When a neutral missing Fe atom in trigonal FeCoNi intermetallic (P3m1, trigonal) (biaxial ε∥ = +1.5% on (0001), 27 atoms/cell) is calculated with PBE, the density of electronic states g(E) within roughly 0.4 eV on either side of the Fermi level is 1.218 states/eV per atom, the degree of spin polarisation around EF is -66.43 %, the net spin magnetisation per cell is 42.15 Bohr magnetons and the largest on-site spin moment is 2.655 Bohr magnetons.
When tetragonal NbTaSi2C4 (P-42m, tetragonal) is calculated with PBE, the density of electronic states g(E) within roughly 0.4 eV on either side of the Fermi level is 0.543 states/eV per atom.
When trigonal Ga3AsSb2 (P3m1, trigonal) is calculated with LDA (remark: doubtful), the density of electronic states g(E) within roughly 0.4 eV on either side of the Fermi level is 0.047 states/eV per atom.
We ran PBEsol on Fe substituting for Co in Co2Al3 (C2/m) (8.33% Fe) and found that its density of electronic states g(E) within roughly 0.4 eV on either side of the Fermi level is 0.560 states/eV per atom.
We ran PBE on W replacing Ta in tetragonal Ta4BC (P4/mcc, tetragonal) (sublattice concentration 1/16) (remark: doubtful: the cells may differ in a second way, such as a distortion that only some of them made, so their differences needn't come from the stated change) and found that its density of electronic states g(E) within roughly 0.4 eV on either side of the Fermi level is 0.435 states/eV per atom.
We ran RPBE on In substituting for Si in TaSiC2 (P63mc) (1 in 8) and found that its density of electronic states g(E) within roughly 0.4 eV on either side of the Fermi level is 0.301 states/eV per atom.
We ran PBEsol on a neutral O vacancy in cubic perovskite BaMoO3 (Pm-3m) (40-atom cell) and found that its density of electronic states g(E) within roughly 0.4 eV on either side of the Fermi level is 0.407 states/eV per atom.
We ran LDA on a neutral Cr-on-vanadium antisite defect in hexagonal CrVS4 (chromium vanadium sulfide) (P-6m2, hexagonal) (supercell size: 24 atoms) and found that its density of electronic states g(E) within roughly 0.4 eV on either side of the Fermi level is 0.371 states/eV per atom and its largest on-site spin moment is 0.004 Bohr magnetons.
When Si3C2 (R3m) is calculated with GFN1-xTB (tight binding), the density of electronic states g(E) within roughly 0.4 eV on either side of the Fermi level is 0.114 states/eV per atom.
When F replacing O (next to 1 Pd) in orthorhombic Ba2PdO3 (barium palladium oxide) (Immm, orthorhombic) (sublattice concentration 1/15) is calculated with LDA, the density of electronic states g(E) within roughly 0.4 eV on either side of the Fermi level is 0.170 states/eV per atom.
We ran LDA on Zr3CN2 (P-1) and found that its density of electronic states g(E) within roughly 0.4 eV on either side of the Fermi level is 0.281 states/eV per atom.
When orthorhombic In3Sn intermetallic (Cmmm, orthorhombic) is calculated with revPBE, the density of electronic states g(E) within roughly 0.4 eV on either side of the Fermi level is 0.475 states/eV per atom.